Computed values

a Si vacancy near the interface of HfO2/SiO2 on Si(110), 6.5 Å into the Si from interface 1, the upper (110) face of Si against SiO2, at a site bonded to 4 Si / HSE06 (remark: one site in one model; a nearby site is lower; a lower state of another sort isn't counted; a broken-symmetry spin state; this method missed its lab check) / trap energy E_T − E_V for the 0/-1 transition, referenced to the Si valence band: 0.72 eV / separation of the Si conduction-band bottom from the 0/-1 charge-state transition level, E_CBM − ε: 0.41 eV / E_t − E_v (0/-1), a-SiO2: 4.27 eV / E_CBM(a-SiO2) − ε(0/-1): 3.20 eV / E_t − E_v (0/-1), a-HfO2: 3.59 eV / E_CBM(a-HfO2) − ε(0/-1): 1.97 eV
near-interfacial nitrogen vacancy in the Si2N2O/Si(001) system, 0.2 Å deep in Si, measured from interface 1 / HISS (remark: one site in one model; the same calculation in HSE06 missed its lab check) / trap energy E_T − E_V for the 0/-1 transition, referenced to the Si valence band: 1.08 eV
Si dangling bond (backed by three Si) with B in place of the Si near the interface of nitrided SiO2 on Si(001), 1.4 Å deep in Si, measured from interface 1 / HSE06 (remark: one site in one model; this method missed its lab check) / trap energy E_T − E_V for the 0/-1 transition, referenced to the Si valence band: 0.96 eV
an N vacancy with added Cl near the interface of Si3N4 on Si(001), 0.1 Å into the Si from interface 1 / TASK (remark: one site in one model; one charge is only metastable; the defect moves or rebonds away from this site; includes a wider rearrangement of the stack; the same calculation in HSE06 missed its lab check) / trap energy E_T − E_V for the +2/0 transition, referenced to the Si valence band: -0.18 eV / trap energy E_T − E_V for the +1/0 transition, referenced to the Si valence band: -0.33 eV / trap energy E_T − E_V for the 0/-1 transition, referenced to the Si valence band: 1.96 eV / trap energy E_T − E_V for the 0/-2 transition, referenced to the Si valence band: 1.68 eV